DFT results

Calculations on a free-standing (011) film of 12 cation layers cut from polar orthorhombic (Pca21) HfO2 (polar axis c, with 3 H2O taken up on each face and 1 × (H⁺ taken off on the positive face and H⁺ added on the negative face) per 37 Å² cell) with one-shot HSE06 on r2SCAN+rVV10 orbitals and geometries (remark: not checked against measurements; some molecules are loosely bound and turn easily; sensitive to the arrangement of H; the k-mesh can miss a band edge) yield an electron affinity (from the bulk band edge, polarization's positive face) of 1.10 eV and an electron affinity (from the bulk band edge, polarization's negative face) of 1.01 eV.